Computed values

| crystal | space group | functional | result | experimental value |
|---|---|---|---|---|
| LaCuSn | P63/mmc | r2SCAN | unscreened plasma energy of the conduction electrons 2.01 eV; minimum unscreened ħω_p over polarizations 1.24 eV; lowest plasmon energy 12.57 eV; solar absorptance at zero transmittance 50 %; T_vis of a 10 nm film 36 %; width of the photon-energy range with hyperbolic dispersion 0.00 eV | - |
| KAgPuS3 | Cmcm | r²SCAN+rVV10 | mean atomic volume 24.3 Å3/atom | - |
| Rb2In2(Te4O10)(TeO3)2 | P-1 | r2SCAN | pressure coefficient of the band gap dE_g/dP -14.8 meV/GPa; computed band gap volume deformation potential 0.44 eV; computed dE_g^dir/d ln V 0.61 eV; inverse volume compressibility 29.8 GPa | - |
| Ca2PtAu | Fm-3m | r2SCAN | absorptive part of the interband relative permittivity at 0.5 eV 2.2; absorptive part of the interband relative permittivity at 0.75 eV 1.9; absorptive part of the interband relative permittivity at 1 eV 3.6; absorptive part of the interband relative permittivity at 1.25 eV 7.3; absorptive part of the interband relative permittivity at 1.5 eV 15; absorptive part of the interband relative permittivity at 2 eV 18 | - |
| La2Ag3In4Al | P-4m2 | r2SCAN | absorptive part of the interband relative permittivity at 3 eV 14; absorptive part of the interband relative permittivity at 5 eV 5.4 | - |
| TiSn(PO4)2 | P2_1/m | r2SCAN | B/G ratio 2.05; longitudinal sound velocity 4.87 km s⁻¹; speed of sound (transverse waves) 2.65 km s⁻¹; vm 2.96 km s⁻¹; ΘD 370 K; κL,min 1.0 W m-1 K-1 | - |
| CaNi4As3 | P4/mmm | r2SCAN | bulk modulus B 111 GPa | - |
| Pt5Ga | Cmmm | r2SCAN | CIELAB lightness L* 85; colour parameter a* -1; CIE b* 2; C*ab 2 | - |
| Rb3K2NpS6 | C2/m | r²SCAN+rVV10 | Vzz(K) 1.63 ×10²¹ V/m²; asymmetry parameter of the electric field gradient at K 0.24; absolute value of eQV_zz/h at the potassium nucleus 2.38 MHz; frequency of the uppermost K NQR line 1.20 MHz | - |
| Hf6RuZn | I4/mmm | r2SCAN | ε1 at 633 nm -0.44; absorptive part ε2 of the complex permittivity for 633 nm light 25 | - |
| LaFe2C2 | I4/mmm | r2SCAN | mean atomic volume 12.3 Å3/atom | - |
| GeSe | Pmmn | r²SCAN shifted to the HSE06 gap | RI (long-wavelength limit) 4.90; high-frequency dielectric constant 24.0; optical constant n at 589 nm 5.98; long-wavelength birefringence 1.749; birefringence (λ = 589 nm) 2.208; direct absorption onset at α = 1 μm⁻¹ 0.63 eV | GeSe (Pnma): refractive index = 4.25 (at 589 nm) |
| NdCu2In | Fm-3m | r2SCAN | 400–700 nm absorption cross section per volume of a sphere in water in the small-particle limit 15 μm²/μm³; 700–1350 nm absorption cross section per volume of a sphere in water in the small-particle limit 7.0 μm²/μm³ | - |
| CsBi | P2_1/c | r²SCAN+rVV10 | DOS effective mass md* of the conduction band 0.77 m_0; conduction band effective density of states Nc at 300 K 1.7e+19 per cm³; energy separation to the next conduction band 0.04 eV; hole effective mass 0.76 m_0; mh* (DOS) 1.2 m_0; hole effective density of states (Nv) at 300 K 3.2e+19 per cm³ | - |
| LaCm3O4Cl4 | Amm2 | HSE06 | computed energy band gap 5.51 eV | - |
| SrPtBi | I4_1md | r²SCAN+rVV10 | 400–700 nm absorption cross section per volume of a sphere in water in the small-particle limit 19 μm²/μm³; 700–1350 nm absorption cross section per volume of a sphere in water in the small-particle limit 9.4 μm²/μm³ | - |